Simulation summary

Crystal & System & Method & Remark & ΔE_B(Y 3d) relative to the same site in the perfect lattice [eV] & Y 3d binding energy minus its site-averaged value in the defect-free lattice [eV] \\
\hline
bixbyite yttrium oxide & defect pair of the oxygen self-interstitial and a silicon atom occupying an yttrium lattice site, charge -1, on the Y site with 6 O at 2.25 to 2.33 Å, atom: Y with 7 O at 2.23 to 2.77 Å, 2.3 Å from the defect & PBEsol ΔSCF on r2SCAN geometries & such values missed their lab check, which had only other elements & 0.07 & 0.04 \\